Calculated properties

Within GGA-PBEsol, the band of the Si-H stretch of SiH bonded to two N and O (one mode per cell) at the reacting site after the step Hf-O-H* + SiH(NMe2)3 → Hf-O-SiH(NMe2)2* + HNMe2 (earlier: HfCl4 binds at O-H and loses Cl as HCl, then H2O replaces the grafted group's Cl with OH, releasing HCl (three times)) on α-cristobalite SiO₂(101) surface with 4.9 single silanol groups per nm² (1.6 nm² per periodic cell) (remark: not checked against measurements; the product may have lower forms; rough, from few k-points) is found to have an IR intensity per cell summed over both in-plane directions of 42 km/mol.